Calculated properties

1. Ag6GaBi (No. 25), -2.25% (001) biaxial strain, out-of-plane dimension fixed: GGA-PBEsol (remark: doubtful) energy relative to the unstrained cell 12.38 meV/atom